Calculated properties

- ordered Mg6ZnAl0.5Ga0.5 (#123): PBEsol density of states N(E) averaged over approximately EF ± 0.4 eV 0.385 states/eV per atom, enthalpy of mixing ΔH_mix from the Cmmm end members Mg6ZnAl and Mg6ZnGa -0.131 meV/atom